{"compound": "monoclinic Mg₂Sc₂Pd₃Pt₉", "space_group": "Cm", "system": "Cm order with 33% unlike pairs", "method": "r2SCAN+SOC", "density of states within about 0.4 eV of the Fermi level [states/eV per atom]": 0.735}
{"compound": "rhombohedral Ir₃PtAg", "space_group": "R3m", "system": "at 2.5 GPa", "method": "PBEsol", "density of states within about 0.2 eV of the Fermi level [states/eV per atom]": 1.132}
{"compound": "rhombohedral Cs₂Rb₂HgSb₂", "space_group": "R3̄m", "system": "+2% biaxial strain in the (0001) plane, other dimensions held", "method": "HSE06", "electron effective mass [m_e]": 0.27}
{"compound": "orthorhombic Fe₅Ir", "space_group": "Cmmm", "method": "r2SCAN-L", "magnetic moment [μB/atom]": 2.27}
{"compound": "Sc2FeCo3", "space_group": "R-3m", "system": "-1.6% biaxial strain in the (0001) plane", "method": "LDA", "magnetic moment [μB/atom]": 0.30}
{"compound": "monoclinic Rb₂Si₂Se₅", "space_group": "C2/c", "system": "-3.6% biaxial strain in the (001) plane", "method": "PBEsol", "energy relative to the unstrained cell [meV/atom]": 5.050, "mean in-plane stress, positive in tension [GPa]": -0.782}
{"compound": "rhombohedral InGaAl₅P₇", "space_group": "R3m", "system": "-1% biaxial strain in the (0001) plane", "method": "PET-OMat-S (machine-learned potential)", "volume [Å³/atom]": 21.3}
{"compound": "GaAlPSb", "space_group": "P3m1", "system": "+1.12% shear strain between [0001] and [11-20]", "method": "r2SCAN+D3(BJ)", "energy relative to the unstrained cell [meV/atom]": 0.276, "shear stress [GPa]": 0.328}
{"compound": "NiBeZn2S4", "space_group": "I-42m", "method": "PET-OMat-S (machine-learned potential)", "shear modulus (Hill average) [GPa]": 26.59, "Young's modulus (Hill average) [GPa]": 70.86, "elastic constant C11 [GPa]": 101.1, "elastic constant C12 [GPa]": 59.28, "elastic constant C13 [GPa]": 57.31, "elastic constant C33 [GPa]": 87.21}
{"compound": "tetragonal Ca₂AlO₄", "space_group": "I4/mmm", "method": "PBEsol", "density of states within about 0.2 eV of the Fermi level [states/eV per atom]": 0.910}
{"compound": "Nb7Ge", "space_group": "I4/mmm", "system": "-1.5% uniaxial strain along [110]", "method": "PET-OMat-S (machine-learned potential)", "energy relative to the unstrained cell [meV/atom]": 1.104, "uniaxial stress, positive in tension [GPa]": -1.333}
{"compound": "Pb3Zn2SeTe4", "space_group": "R3m", "method": "LDA", "remark": "doubtful: it includes the strain energy of another functional's geometry", "formation energy [eV/atom]": -0.28}
{"compound": "scheelite strontium tungstate", "system": "-3.6% biaxial strain in the (110) plane, other dimensions held", "method": "HSE06", "calculated band gap [eV]": 6.02}
{"compound": "TaCo4Al3", "space_group": "I4/mmm", "method": "r2SCAN+rVV10", "magnetic moment [μB/atom]": 0.28}
{"compound": "tetragonal TaTiMoPd", "space_group": "P4mm", "method": "PET-OMat-S (machine-learned potential)", "elastic constant C44 [GPa]": 58.70, "Poisson's ratio (Hill average)": 0.341, "longitudinal speed of sound in a polycrystal [km/s]": 4.963, "transverse speed of sound in a polycrystal [km/s]": 2.440, "elastic Debye temperature [K]": 321.2}
{"compound": "NaAlSe2", "space_group": "I-42d", "method": "PBEsol", "hole mass (harmonic mean over directions) [m_e]": 0.549, "elastic constant C11 [GPa]": 66.49, "elastic constant C12 [GPa]": 24.83, "elastic constant C13 [GPa]": 26.33, "elastic constant C33 [GPa]": 23.97}